Computed values

| crystal | symmetry | case | functional | remark | result |
|---|---|---|---|---|---|
| clean molybdenum (110) surface | - | H2 adsorbed on a full inhibitor layer of diethyl sulfide (bound by Et2S → C2H5S* + C2H5*; 2.6 per nm²), 1.54 nm² cell | optB88-vdW//r2SCAN+rVV10 | r2SCAN+rVV10 missed its lab check on layers' densities and losses; the reference surface relaxed to a lower form | molecular adsorption energy (negative if bound) -0.09 eV |
| NH₃ on the bare RuO₂(110) surface | - | coverage 0.85 per nm², intact | vdW-DF2 | the same calculation in r2SCAN+rVV10 missed its lab check | adsorption energy (negative if bound) -1.62 eV |
| V_O near the a-Al₂O₃/bixbyite-In₂O₃(001) interface | - | 0.0 Å into the amorphous Al2O3 from interface 2, total charge +1, reaction: H in the O vacancy → the vacancy + H on a nearby anion | r2SCAN + transition-state theory with a kT/h prefactor | one path at one site in one model; the products have a lower arrangement; not checked against measurements | log10 of the zero-point-corrected reverse rate per second (at 125 °C) 3.2; log10 of the zero-point-corrected reverse rate per second (at 400 °C) 7.4 |
| monoclinic HfO₂(001) slab supported on non-crystalline SiO₂ | - | model's 5 O atoms bonded to one Hf and one Si in the amorphous SiO2 in a stack | PBEsol on HSE06 geometries | atoms' shifts narrowly missed their lab check; one small model of the interface; includes this model's interface dipole | mean initial-state O 1s binding-energy shift (relative to the mean line inside the monoclinic HfO2) -0.75 eV; lowest initial-state O 1s binding-energy shift (relative to the mean line inside the monoclinic HfO2) -0.95 eV; highest initial-state O 1s binding-energy shift (relative to the mean line inside the monoclinic HfO2) -0.51 eV |
| amorphous InGaO_x (In/Ga = 1/1) | - | O atom (neighbours Ga at 1.84 Å (which has 4 O), Ga at 1.85 Å (4 O), In at 2.12 Å (6 O)), defect-free, quenched sample 1, 1 eV broadening, energy scale calibrated to ZnO's measured peak | r2SCAN with a full core hole | not checked against measurements; a learned potential made the glass | peak cross-section of the O K-edge absorption (1st of 3 peaks) 0.78 Mb; peak cross-section of the O K-edge absorption (2nd of 3 peaks) 0.93 Mb; peak cross-section of the O K-edge absorption (3rd of 3 peaks) 0.89 Mb |
| wurtzite Al₀.₈₃Sc₀.₁₇N alloyed with Ga at 16.7% of the cation sites | - | stress-free, one quasi-random Al32Sc8Ga8N48 cell | DFT-PBEsol | the same calculation in r2SCAN+rVV10 missed its lab check | electromechanical coupling kt² 10.4 % |
| ordered Hf₀.₅Zr₀.₅O₂ | P2₁, monoclinic | Cu in an interstitial position, an ordered alloy | DD-RSH-CAM | a lower state may be missing; the carriers may be the host's own; this method missed its lab check on levels | emission width at 300 K (hole capture at charge +1) 0.76 eV |
| Si₂* → 2 Si* on Al/Ir-terminated IrAl(110) | - | - | rev-vdW-DF2 | this method missed its lab check; the saddle is mainly another motion than the bond's breaking | activation barrier from the adsorbed reactant 0.07 eV |